Formula & Case & Functional & Remark & Result \\
\hline
amorphous InGaZnO4 of low density (5.24 g/cm³) & Ga atom (bonded to 4 O; 2.79 Å from the defect) at interstitial H (charge +1; as a hydroxyl; nearest metals Ga at 2.3 Å, Zn at 2.5 Å, In at 2.6 Å, Ga at 2.8 Å and Zn at 3.4 Å) & r2SCAN & such values missed their lab check; a learned potential made the glass; includes a lasting rearrangement of the glass & ⁷¹Ga quadrupolar coupling constant C_Q -13.8 MHz; quadrupolar asymmetry 0.73 \\
OH-terminated amorphous SiO₂ (4.1 OH nm⁻²) & reaction O-H* + MoO2Br2 → O-MoOBr2(OH)*, 1.45 nm² cell & r2SCAN+rVV10 & one patch of a glass that a learned potential made; the slab has a lower form & H-O distance of the bond formed in the reaction, in the product geometry 1.03 Å; Mo-O distance of the bond formed in the reaction, in the product geometry 1.95 Å \\